First-principles data

At the r²SCAN on HSE06 geometries level, substitutional cobalt on the silicon site in 3C-silicon carbide (space group F-43m, No. 216) (3C polytype, charge -1, spin 2, about D2d symmetry, nucleus: Co with 4 C at 1.99 Å, part of the defect and with the most spin) shows a net spin within the atom's Voronoi cell of 2.628 electrons.

At the PBEsol on HSE06 geometries level, substitutional yttrium on the hafnium site next to interstitial copper in monoclinic hafnia (charge +1, spin 1/2, about C1 symmetry, nucleus: Y with 7 O at 2.16 to 2.34 Å, part of the defect, 3.0 Å from the atom with the most spin) shows a net spin within the atom's Voronoi cell of -0.002 electrons.